| Formula | Case | Theory | Remark | Common logarithm of the net per-site reaction rate in s⁻¹ at 150 °C, competition from other reactions ignored | Common logarithm of the net per-site reaction rate in s⁻¹ at 250 °C, competition from other reactions ignored | Common logarithm of the net per-site reaction rate in s⁻¹ at 350 °C, competition from other reactions ignored | Common logarithm of the net per-site reaction rate in s⁻¹ at 450 °C, competition from other reactions ignored |
|---|---|---|---|---|---|---|---|
| methyl-terminated amorphous SiO2 with residual OH (2.8 Si-CH3 and 1.4 OH per nm²), a model of SiOCH | reaction OH* + MeSO3H → O3SMe* + H2O (MeSO3H = methanesulfonic acid), 1.45 nm² cell, gas at 10 Pa | transition-state theory on r2SCAN+rVV10 | this method missed its lab check on sticking probabilities; a higher saddle may lie on the way; a lower path may exist; one patch of a glass that a learned potential made; the saddle covers only part of the step; the slab may have a lower form | -1.6 | -1.6 | -1.5 | -1.5 |